Compound  Case  Method  Remark  298 K activation enthalpy for the singlet channel measured from the separated-reactant asymptote [kJ mol⁻¹]
gas-phase oxygen atom transfer reaction WO₂Cl₂ + CO → WOCl₂ + CO₂  -  ωB97M-V//ωB97X-D3(BJ)  this method missed its lab check on activation energies; the saddle lies below the separated products; strong spin-orbit coupling is left out  112.5
gas-phase reaction Si(CH3)3(NHSi(CH3)3) + SiH3NHSiH3 → Si(CH3)3(N(SiH3)2) + Si(CH3)3(NH2)  second reactant: a molecular model of an imide bridge; surface modeled: silicon nitride  ωB97M-V//ωB97X-D3(BJ)  not checked against measurements  132.6